First-principles data

[PBEsol+DMFT] VOF3 (Cmc21), sheet, 1 layer: largest lasting moment of a d shell in the paramagnet = 0.000 μB, largest instantaneous moment of a d shell = 1.385 μB
[DFT-PBEsol] Co₂NiAl (I4̄m2): magnetic moment = 0.6 μB/atom
[LDA (VWN)] HfZr2 (P6/mmm): density of states within about 0.2 eV of the Fermi level = 0.829 states/eV per atom, mean Fermi velocity = 3.556 10⁵ m/s
[PBEsol+DMFT] Sr₂MnNi₃Ge₄ (C222), point defect Zn_{Ni} (5-fold site), 1 of 9 replaced: largest lasting moment of a d shell in the paramagnet = 3.064 μB, largest instantaneous moment of a d shell = 3.342 μB
[DFT-HSE06] SnGeSiO6 (P312), (11-20) surface, 4.8 Å film: surface energy = 1.4 J/m2
[DFT-PBEsol] Rb2SSe2 (Cmc21): formation energy = -0.8 eV/atom
[DFT-r2SCAN] Si₃C(001) (Cmcm), slab thickness = 10.0 Å: mean distance to the nearest neighbour = 1.858 Å, distance between the film's outermost nuclei = 8.020 Å, shortest distance between two atoms = 1.786 Å
[GAM] Ca2MgCu2 (P-3m1), Pb substituting for Mg, 1 in 6 (remark: doubtful: it relaxed to a cell whose proportions differ from the given one's by over 8%): density of states within about 0.4 eV of the Fermi level = 0.667 states/eV per atom